Compound  Symmetry  System  Functional  Result
Ge3C  P-3m1  -  PET-MAD-S 1.6 (machine-learned potential)  lowest ω$_{opt}$(Γ) (< 0 if imaginary) 50.56 1/cm
zinc-blende Si$_{0.5}$Ge$_{0.5}$  F$\bar{4}$3m, #216  [110], [001] shear strain component = +2.25%  GFN1-xTB (tight binding)  lowest ω$_{opt}$(Γ) (< 0 if imaginary) 326.7 1/cm
Pb3S2Se  P-3m1  -  PBE  lowest ω$_{opt}$(Γ) (< 0 if imaginary) 40.93 1/cm
NbAlN$_{2}$  P$\bar{3}$m1, #164  biaxially strained by +2.4% in the (0001) plane, cell otherwise fixed  r2SCAN  lowest ω$_{opt}$(Γ) (< 0 if imaginary) 187.4 1/cm
GaAl2B3N6  P3m1  -  SevenNet-l3i5 (machine-learned potential)  lowest ω$_{opt}$(Γ) (< 0 if imaginary) 93.54 1/cm
Al$_{4}$In$_{7}$GaN$_{12}$  P3m1, #156  -  PBEsol  lowest ω$_{opt}$(Γ) (< 0 if imaginary) 73.92 1/cm
ScAl$_{2}$B$_{2}$N$_{5}$  R3m, #160  -  PBEsol  lowest ω$_{opt}$(Γ) (< 0 if imaginary) -88.31 1/cm; average electronic part of the relative permittivity 5.740; mean long-wavelength refractive index 2.396; birefringence Δn (n$_{e}$ − n$_{o}$) -0.095
stannic chloride  P2/c, #13  -  PBE+D3(BJ)  lowest ω$_{opt}$(Γ) (< 0 if imaginary) 42.31 1/cm; average electronic part of the relative permittivity 3.479; mean long-wavelength refractive index 1.865
InAlPSb  Pmm2, #25  -  PET-OMat-S (machine-learned potential)  lowest ω$_{opt}$(Γ) (< 0 if imaginary) 65.12 1/cm
Li$_{4}$Au$_{2}$InSn  R3m, #160  -  MACE-MPA-0 (machine-learned potential)  lowest ω$_{opt}$(Γ) (< 0 if imaginary) 39.59 1/cm
In$_{2}$Sn  Fm$\bar{3}$m, #225  using the Mg$_{2}$Sn cell parameters  PET-OMAD-S (machine-learned potential)  lowest ω$_{opt}$(Γ) (< 0 if imaginary) 113.8 1/cm
AgIn  C2/m  -  r2SCAN  lowest ω$_{opt}$(Γ) (< 0 if imaginary) 54.94 1/cm
MgSbSe$_{3}$  R$\bar{3}$, #148  -  PET-OMAD-S+D3(BJ) (machine-learned potential)  lowest ω$_{opt}$(Γ) (< 0 if imaginary) 47.75 1/cm
Ga$_{2}$AlPAs$_{2}$  Pm, #6  -  GFN1-xTB (tight binding)  lowest ω$_{opt}$(Γ) (< 0 if imaginary) 44.94 1/cm
zinc metatitanate  Pna2$_{1}$, #33  under biaxial strain of +3% in the (001) plane  PET-OMat-S+D3(BJ) (machine-learned potential)  lowest ω$_{opt}$(Γ) (< 0 if imaginary) 63.90 1/cm
nitratine (nitrate of soda)  -  -  PET-OMat-S (machine-learned potential)  lowest ω$_{opt}$(Γ) (< 0 if imaginary) 74.31 1/cm
WMoSeTe$_{3}$  P3m1, #156  under biaxial strain of -2.25% in the (0001) plane  rev-vdW-DF2  lowest ω$_{opt}$(Γ) (< 0 if imaginary) 25.43 1/cm
germanium monoselenide  -  isolated sheet, biaxial strain ε$_{∥}$ = +3%  PET-OMat-S (machine-learned potential)  lowest ω$_{opt}$(Γ) (< 0 if imaginary) 69.54 1/cm
MgTiO3  C2/m  +3% biaxial strain in the (001) plane  MACE-MPA-0+D3(BJ) (machine-learned potential)  lowest ω$_{opt}$(Γ) (< 0 if imaginary) 66.41 1/cm
γ-indium(II) selenide  -  under biaxial strain of +1% in the (0001) plane  PBE+D3(BJ)  lowest ω$_{opt}$(Γ) (< 0 if imaginary) 39.40 1/cm
CdHgSe2  P-4m2  -  MACE-MPA-0 (machine-learned potential)  lowest ω$_{opt}$(Γ) (< 0 if imaginary) 25.83 1/cm
Cd2SeTe  P-4m2  +3% biaxial strain in the (001) plane, other dimensions held  PBEsol  lowest ω$_{opt}$(Γ) (< 0 if imaginary) 44.31 1/cm
L10 iron platinum  P4/mmm, #123  under biaxial strain of -1.6% in the (001) plane  SevenNet-0 (machine-learned potential)  lowest ω$_{opt}$(Γ) (< 0 if imaginary) 94.52 1/cm
yttrium titanium oxysulfide  I4/mmm, #139  pressurized to 8 GPa  PBEsol  lowest ω$_{opt}$(Γ) (< 0 if imaginary) 74.07 1/cm
Al$_{2}$NP  R3m, #160  uniaxially strained by +1.6% along [1$\bar{1}$00]  r2SCAN  lowest ω$_{opt}$(Γ) (< 0 if imaginary) 162.1 1/cm
Hf$_{4}$CrN$_{5}$  I4/m, #87  -  MACE-MPA-0 (machine-learned potential)  lowest ω$_{opt}$(Γ) (< 0 if imaginary) 89.81 1/cm
Pb$_{2}$SnSe$_{3}$  Immm, #71  -  LDA  lowest ω$_{opt}$(Γ) (< 0 if imaginary) 37.54 1/cm
CdSbS$_{2}$Br  C2/m, #12  uniaxially strained by +3% along [100]  r2SCAN  lowest ω$_{opt}$(Γ) (< 0 if imaginary) 32.61 1/cm; average electronic part of the relative permittivity 7.109; mean long-wavelength refractive index 2.666
ordered Ga$_{0.5}$Al$_{0.5}$P  P3m1, #156  -  r2SCAN  lowest ω$_{opt}$(Γ) (< 0 if imaginary) 77.42 1/cm
titania  P3$_{2}$21, #154  under biaxial strain of -0.8% in the (0001) plane  rev-vdW-DF2  lowest ω$_{opt}$(Γ) (< 0 if imaginary) 132.2 1/cm
fluorite-type lutetium dihydride  Fm$\bar{3}$m, #225  under biaxial strain of +0.75% in the (110) plane  r2SCAN  lowest ω$_{opt}$(Γ) (< 0 if imaginary) 949.5 1/cm
aluminium tantalate  P$\bar{4}$m2, #115  -  PBEsol  lowest ω$_{opt}$(Γ) (< 0 if imaginary) -59.78 1/cm; average electronic part of the relative permittivity 5.427